{"compound": "TaNbRu4Pt2", "space_group": "I4/mmm", "method": "PBEsol", "density of states within about 0.2 eV of the Fermi level [states/eV per atom]": 0.791}